First-principles data

At the r2SCAN+rVV10 level, Sn-doped polar orthorhombic HfO2 (Pca2₁) with Sn on 6.25% of cation sites (in-plane cell vectors of the polar phase's (001) plane scaled by +2% biaxial strain, own orientation of lowest energy, one special quasi-random Hf30Sn2O64 cell) shows an average AIM (Bader) charge of Sn of 2.58 e, an average AIM (Bader) charge of Hf of 2.73 e and an average AIM (Bader) charge of O of -1.36 e.